Computed values

Calculations on C26H24MnN6O2S2 (P-1) with r2SCAN+rVV10 shifted to the HSE06 gap yield a refractive index n at 38° from [010] (λ = 589 nm) of 1.60, a refractive index at 49° from [001] at a wavelength of 589 nm of 1.84 and a n(589 nm) at 26° from the a axis of 1.98.